Computed values

At the RPBE//rev-vdW-DF2 level, SiI$_2$N(CH$_3$)$_2$* → SiIN(CH$_3$)$_2$* + I* on the Si-terminated TaSi$_2$(10$\bar{1}$2) surface shows an activation barrier relative to the adsorbed reactant of 0.43 eV.
At the r2SCAN+rVV10//rev-vdW-DF2 level, the elementary step BHOC(CH$_3$)(CHC(CH$_3$)(O))* → BOC(CH$_3$)(CHC(CH$_3$)(O))* + H* over the Ir(211) slab (remark: the same calculation in rev-vdW-DF2 missed its lab check) shows an activation barrier relative to the adsorbed reactant of 0.31 eV.
At the r2SCAN+rVV10//rev-vdW-DF2 level, the reaction Al(C2H5)(dmap)* → Al(dmap)* + C2H5* on Al-terminated θ-CuAl2(001) (dmap: 1-dimethylamino-2-propoxide) (remark: the same calculation in rev-vdW-DF2 missed its lab check) shows an activation barrier relative to the adsorbed reactant of 0.48 eV.
According to optB88-vdW//rev-vdW-DF2, the reaction Al(N(CH3)2)(CH3)2* → Al(CH3)2* + N(CH3)2* on Mo(110) (remark: the same calculation in rev-vdW-DF2 missed its lab check) has an activation barrier relative to the adsorbed reactant of 0.43 eV and a transition-state energy relative to the gas-phase reactant of -1.98 eV.
At the RPBE//rev-vdW-DF2 level, loss of one Cl atom from adsorbed SiBr$_3$Cl to the surface, forming SiBr$_3$* and Cl*, on Si-terminated MoSi$_2$(112) in the tetragonal phase (remark: the reactant is unbound in this method, so this means little) shows an activation barrier relative to the adsorbed reactant of 0.71 eV.
According to rev-vdW-DF2, the reaction CH3NHCH* → CH3NHC* + H* on Co(0001) (remark: this method missed its lab check) has an activation barrier relative to the adsorbed reactant of 0.14 eV.
According to r2SCAN+rVV10//rev-vdW-DF2, the reaction AlHI* → AlH* + I* on Al/Co-terminated CoAl(110) (remark: the same calculation in rev-vdW-DF2 missed its lab check; the slab's lower magnetic state isn't used) has an activation barrier relative to the adsorbed reactant of 0.62 eV.
At the r2SCAN+rVV10//rev-vdW-DF2 level, the reaction Rh(cyclo[CH2CHCHCHCHCH])(EtCp)* → Rh(EtCp)* + cyclo[CH2CHCHCHCHCH]* on Rh(211) (remark: the same calculation in rev-vdW-DF2 missed its lab check; a bond is so stretched that an adsorbate may be little more than its pieces; the slab's lower magnetic state isn't used) shows an activation barrier relative to the adsorbed reactant of 0.34 eV.
At the RPBE//rev-vdW-DF2 level, the elementary step cyclo[CH$_2$CH$_2$CH$_2$CHCH]* ⟶ cyclo[CH$_2$CH$_2$CHCHCH]* + H* on the Si-terminated (111) facet of TiSi$_2$ in the C54 structure (remark: the reactant is unbound in this method, so this means little) shows an activation barrier relative to the adsorbed reactant of 1.03 eV.
At the RPBE//rev-vdW-DF2 level, CH$_3$CH$_2$CHC* → CH$_3$CHCHC* + H* on N/Ti-terminated TiN(100) shows an activation barrier relative to the adsorbed reactant of 1.51 eV.
At the RPBE//rev-vdW-DF2 level, the reaction Ru(tmm)(CO)3* → Ru(CO)3* + tmm* on Ru(0001) precovered with 10.1 H per nm² (1.59 nm² cell, tmm: trimethylenemethane) (remark: an adsorbed state may be short-lived; the search may have missed a lower arrangement of the layer; DFT didn't follow the whole path) shows an activation barrier relative to the adsorbed reactant of 0.67 eV.
According to rev-vdW-DF2, cyclo[C(CH$_2$CH$_3$)(SiCl$_2$)CHCHCHCH]* -> cyclo[C(CH$_2$CH$_3$)(SiCl)CHCHCHCH]* + Cl* on Si-terminated NiSi$_2$(111) (remark: this method missed its lab check) has an activation barrier relative to the adsorbed reactant of 0.74 eV.
At the rev-vdW-DF2 level, the reaction CCC* → C2* + C* on Ni-terminated δ-Ni2Si(100) (axes b < a < c) (remark: this method missed its lab check; the surface itself rearranges) shows an activation barrier relative to the adsorbed reactant of 1.42 eV.
According to optB88-vdW//rev-vdW-DF2, the surface reaction Al(N(CH$_3$)$_2$)Cl$_2$(ads) → Al(N(CH$_3$)$_2$)Cl(ads) + Cl(ads) on NiAl(110) with Al/Ni termination (remark: the same calculation in rev-vdW-DF2 missed its lab check) has an activation barrier relative to the adsorbed reactant of 0.40 eV and a transition-state energy relative to the gas-phase reactant of -1.86 eV.
According to rev-vdW-DF2, the decomposition of surface-bound W((CH$_3$)$_3$CN)(N(CH$_3$)$_2$) to adsorbed W(N(CH$_3$)$_2$) and (CH$_3$)$_3$CN fragments on the tungsten (110) surface (remark: this method missed its lab check; an earlier saddle may be higher; the saddle is mainly another motion than the bond's breaking) has an activation barrier relative to the adsorbed reactant of 0.59 eV.
At the optB88-vdW//rev-vdW-DF2 level, the reaction Mo(NH2)Cp2* → MoCp2* + NH2* on Mo/N-terminated β-Mo2N(001) (remark: the same calculation in rev-vdW-DF2 missed its lab check) shows an activation barrier relative to the adsorbed reactant of 0.49 eV.
At the r2SCAN+rVV10//rev-vdW-DF2 level, RuCl(CO)$_3$* → Ru(CO)$_3$* + Cl* on the Al-terminated RuAl(100) surface (remark: the same calculation in rev-vdW-DF2 missed its lab check) shows an activation barrier relative to the adsorbed reactant of 0.15 eV.
At the RPBE//rev-vdW-DF2 level, SiClN(CH$_3$)$_2$* → N(CH$_3$)$_2$* + SiCl* on Co/Si-terminated CoSi(100) shows an activation barrier relative to the adsorbed reactant of 1.05 eV.
At the RPBE//rev-vdW-DF2 level, the elementary step AlH$_3$* → AlH$_2$* + H* on the Al-terminated (110) surface of γ-TiAl shows an activation barrier relative to the adsorbed reactant of 0.01 eV and a transition-state energy relative to the gas-phase reactant of -1.57 eV.
At the optB88-vdW//rev-vdW-DF2 level, the reaction HI* → H* + I* on Al/Sc-terminated Al3Sc(111) (remark: the same calculation in rev-vdW-DF2 missed its lab check; the saddle is mainly another motion than the bond's breaking) shows an activation barrier relative to the adsorbed reactant of 0.11 eV and a transition-state energy relative to the gas-phase reactant of -0.45 eV.
At the r2SCAN+rVV10//rev-vdW-DF2 level, CH$_2$C(CH$_2$)NC* → CH$_2$CCH$_2$* + CN* on Ni/Si-terminated NiSi(111) (remark: the same calculation in rev-vdW-DF2 missed its lab check) shows an activation barrier relative to the adsorbed reactant of 0.88 eV.
At the rev-vdW-DF2 level, CH$_3$CH$_2$CHCH$_2$(ads) → CH$_3$CH$_2$CHCH(ads) + H(ads) on Si-terminated PtSi(011) (axes b < a < c) (remark: this method missed its lab check) shows an activation barrier relative to the adsorbed reactant of 1.59 eV and a transition-state energy relative to the gas-phase reactant of -0.24 eV.
According to RPBE//rev-vdW-DF2, the surface reaction BHCl$_2$_ads → BCl$_2$_ads + H_ads on single-crystal Cu(111) (remark: the reactant is unbound in this method, so this means little) has an activation barrier relative to the adsorbed reactant of 0.53 eV.
At the optB88-vdW//rev-vdW-DF2 level, the CCCCC* → CCC* + C2* reaction on silicon-terminated MnP-type RhSi(011) (axes b < a < c) (remark: the same calculation in rev-vdW-DF2 missed its lab check; a much lower path may exist) shows an activation barrier relative to the adsorbed reactant of 1.83 eV.
At the optB88-vdW//rev-vdW-DF2 level, the reaction CH2CCH* → CHCCH* + H* on Co/Si-terminated CoSi2(110) (remark: the same calculation in rev-vdW-DF2 missed its lab check) shows an activation barrier relative to the adsorbed reactant of 1.20 eV.
At the rev-vdW-DF2 level, the reaction SiH3CH3* → SiH2CH3* + H* on Si-terminated tetragonal WSi2(112) (remark: this method missed its lab check) shows an activation barrier relative to the adsorbed reactant of 0.33 eV and a transition-state energy relative to the gas-phase reactant of 0.01 eV.
At the optB88-vdW//rev-vdW-DF2 level, CH₃CH(CH₂)CH₃ group transfer from adsorbed Al(CH₃CH(CH₂)CH₃)Cl₂ to the Al-terminated Al₃Ti(110) surface leaving adsorbed AlCl₂ (remark: the same calculation in rev-vdW-DF2 missed its lab check; the saddle has no imaginary mode on a rigid slab) shows an activation barrier relative to the adsorbed reactant of 0.49 eV and a transition-state energy relative to the gas-phase reactant of -1.44 eV.
According to rev-vdW-DF2, the transformation of surface-bound Ta(NH$_2$)Cl$_4$ into surface-bound Ta(HCl)(NH)Cl$_3$ on the nitrogen-terminated (10$\bar{1}$1) face of epsilon-TaN (remark: this method missed its lab check; a bond is so stretched that an adsorbate may be little more than its pieces; the barrier may be far too high, as the path may not begin at the reactant's lowest pose) has an activation barrier relative to the adsorbed reactant of 1.71 eV.
At the RPBE//rev-vdW-DF2 level, scission of chemisorbed SiH$_2$I into adsorbed SiHI and adsorbed H on CsCl-type RuSi(110) with Ru/Si termination shows an activation barrier relative to the adsorbed reactant of 0.82 eV.
According to rev-vdW-DF2, the loss of one N(CH$_3$)$_2$ ligand from Al(N(CH$_3$)$_2$)2(Cp)* to give Al(N(CH$_3$)$_2$)(Cp)* and N(CH$_3$)$_2$* on the Al/Rh termination of RhAl(110) (remark: this method missed its lab check) has an activation barrier relative to the adsorbed reactant of 0.86 eV and a transition-state energy relative to the gas-phase reactant of -2.05 eV.
According to optB88-vdW//rev-vdW-DF2, the reaction Al(CH$_3$CH(CH$_2$)CH$_3$)* → Al* + CH$_3$CH(CH$_2$)CH$_3$* on Al/Ir-terminated IrAl(110) (remark: the same calculation in rev-vdW-DF2 missed its lab check; a much lower path may exist) has an activation barrier relative to the adsorbed reactant of 1.59 eV.
According to r2SCAN+rVV10//rev-vdW-DF2, dissociation of adsorbed cyclo[C(CH$_2$CH$_3$)CH$_2$CH$_2$CH$_2$CH$_2$] into cyclo[C(CH$_2$CH$_3$)CH$_2$CH$_2$CH$_2$CH]* and H* on Ni(111) (remark: the same calculation in rev-vdW-DF2 missed its lab check) has an activation barrier relative to the adsorbed reactant of 0.33 eV.